Computed values

uncovered Ru(0001) compared with a SiOCH surrogate, methylated amorphous SiO₂ carrying 2.8 Si-bound CH₃ and 1.4 OH per nm², initial uptake of dicarbonyl(cyclopentadienyl)cobalt after the inhibitor bis(dimethylamino)dimethylsilane (100 Pa; a full layer wherever it stays), precursor at 10 Pa / transition-state theory on optB88-vdW//r²SCAN+rVV10 (no better than guessing on published processes) (remark: r2SCAN+rVV10 missed its lab check on sticking probabilities; first steps on ideal surfaces, not a film's selectivity; one patch of a glass that a learned potential made; the slab may have a lower form; this approach missed its lab check on selectivity; uptake on Ru(0001) is rough) / log10 of the uptake rate on Ru(0001) over that on SiOCH (150 °C): 15.4 / log10 of the uptake rate on Ru(0001) over that on SiOCH (250 °C): 12.4 / log10 of the uptake rate on Ru(0001) over that on SiOCH (350 °C): 10.4